## gaseous Co(CH3NC(CH2)NCH3)(Me-amd), Me-amd: N,N'-dimethylacetamidinate
PBE0-D3(BJ)//ωB97X-D3(BJ) results
remark: the singlet is spin-contaminated, so the true gap may be twice this; a ground state's spin is unsure
energy of the singlet relative to the quintet: 19.6 kJ/mol